1. NaBa3NbO6 in R-3c: r²SCAN high-frequency dielectric constant ε∞ (r2SCAN) 4.00